Calculated properties

| Crystal | Symmetry | System | Method | Remark | Result |
|---|---|---|---|---|---|
| cubic V7Ge | Pm-3 | aluminum atom occupying a germanium lattice site, 1 in every 4 substituted | r²SCAN | - | DOS near EF (about ±0.4 eV) 1.028 states/eV per atom |
| cubic Zn6Ru | Fm-3m | - | r2SCAN+SOC | - | DOS near EF (about ±0.4 eV) 0.331 states/eV per atom |
| Pt8Ge | I4/mmm | (001) surface, 7.9 Å film | HSE | - | work function 5.5 eV |
| MnP-type PdSi | Pnma | (110) surface, 8.7 Å film | HSE | - | DOS near EF (about ±0.2 eV) 0.220 states/eV per atom |
| monoclinic Ni3Pt4Co2 | C2/m | - | GGA-PBEsol | - | atomic volume 13 Å³/atom |
| orthorhombic W2Ta3N5 | Amm2 | neutral missing tungsten atom (site 2 of 2), 50 atoms per supercell | r2SCAN+SOC | - | DOS near EF (about ±0.4 eV) 0.218 states/eV per atom |
| rhombohedral Mo3N2 | R-3m | (10-11) surface plane, 4.9-Å-thick slab | r2SCAN+rVV10 | - | E_surf 2.8 J m-2 |
| cubic Al4TaSc | F-43m | - | HSE03 | - | DOS near EF (about ±0.4 eV) 0.214 states/eV per atom |
| orthorhombic NiPt3 | Pmmm | (1 1 0) surface plane, 8.8-Å-thick slab | LDA | - | total magnetic moment per atom 0.3 Bohr magnetons per atom |
| TaW3S3Se5 | Pm | neutral Se-on-S antisite (site 1 of 3), 24-atom cell, from the pure elements | LDA | doubtful: it includes the strain energy of another functional's geometry | formation enthalpy 0.7 eV |
| cubic AlPdIrZr | F-43m | - | HSE | - | DOS near EF (about ±0.2 eV) 0.422 states/eV per atom; average electron speed at the Fermi level 6.086 10⁵ m/s |
| Pb3Sn3SeTe5 | P2/m | - | GGA-PBEsol | - | bulk modulus 47 GPa |
| cubic Cs2GeBr6 | Fm-3m | - | HSE | - | atomic volume 37 Å³/atom |
| monoclinic barium molybdate | P21/m | (0 0 1) surface plane, 14.9-Å-thick slab | HISS+SOC | - | EA 0.9 eV |
| monoclinic Rh2YCeP2 | Pc | - | PET-OMat-S (machine-learned potential) | - | shear sound speed (polycrystalline) 2.238 km/s; ΘD (elastic) 281.6 K |
| KPbP | P63mc | (11-20) surface, 8.3 Å film | r²SCAN | - | ionization potential (IP) 3.3 eV |
| monoclinic AsSe2 | C2/m | sheet, 3-layer | vdW-DF2 | - | ionization potential (IP) 5.3 eV |
| monoclinic AcHO2 | P21 | lutetium atom occupying an actinium lattice site, 1 in every 8 substituted | HSE | - | unit-cell edge length a 4.420 Å; cell parameter along the b axis 4.076 Å; c-axis lattice parameter 6.580 Å; mean dopant-site bond length (CN = 10) 2.616 Å; per-atom volume change ΔV/V0 -2.982 % |
| hcp aluminum | P63/mmc | - | TASK | - | DOS near EF (about ±0.2 eV) 0.358 states/eV per atom; average electron speed at the Fermi level 15.20 10⁵ m/s |
| YScO3 | R-3 | neutral Sc vacancy, 40-atom cell | r²SCAN | - | total spin moment ms of the cell 3 Bohr magnetons; maximum local spin moment 0.604 Bohr magnetons |
| orthorhombic ZrAgScS4 | Imma | neutral missing silver atom, vs. pure elements, 28 atoms/cell | r²SCAN | - | formation enthalpy 1.3 eV |
| rhombohedral BiKSeTe | R3m | phosphorus atom occupying a selenium lattice site, 1 in every 7 substituted | PET-OMat-S (machine-learned potential) | - | energy of substitution 1.8 eV |
| orthorhombic Ag2CaGeF8 | Cmmm | - | HSE | - | formation energy -2.4 eV/atom |
| tetragonal Ga2CoMn | I4/mmm | neutral missing cobalt atom, vs. pure elements, 32 atoms/cell | GGA-PBEsol | - | formation enthalpy 1.1 eV |
| tetragonal Al2BAs3 | I-4m2 | (1 0 0) surface plane, 5.6-Å-thick slab | MACE-MPA-0 (machine-learned potential) | - | E_surf 0.6 J m-2 |
| monoclinic Ga6PdRu5 | C2/m | zinc atom occupying a gallium lattice site (next to 6 Ga, 1 Pd and 7 Ru), 1 in every 12 substituted | GGA-PBEsol | - | DOS near EF (about ±0.4 eV) 0.695 states/eV per atom |
| tetragonal Al4Ni3Pt | I4/mmm | (1 0 0) surface plane, 4.1-Å-thick slab | r²SCAN | - | E_surf 1.7 J m-2 |
| monoclinic Fe2K2Rb4O5 | Cm | neutral missing oxygen atom (site 3 of 3), 26 atoms per supercell | r2SCANh | - | calculated max. energy gap near EF 1.194 eV; calculated gap between the highest occupied and lowest unoccupied levels 0.572 eV; total spin moment ms of the cell 2 Bohr magnetons; maximum local spin moment 3.358 Bohr magnetons |
| tetragonal Au2Nb3 | I4/mmm | yttrium atom occupying a gold lattice site, 1 in every 10 substituted | GGA-PBEsol | - | DOS near EF (about ±0.4 eV) 0.710 states/eV per atom |
| tetragonal Rh2MgCa2 | P4/mbm | (1 0 0) surface plane, 6.9-Å-thick slab | TM | - | work function 3.1 eV |
| trigonal WNb5C3N3 | P3m1 | neutral missing nitrogen atom (site 1 of 3), 48 atoms per supercell | r2SCAN+SOC | - | DOS near EF (about ±0.4 eV) 0.350 states/eV per atom |
| tetragonal Mo3B2 | P4/mbm | chlorine atom occupying a boron lattice site, 1 in every 12 substituted | GGA-PBEsol | - | DOS near EF (about ±0.4 eV) 0.567 states/eV per atom |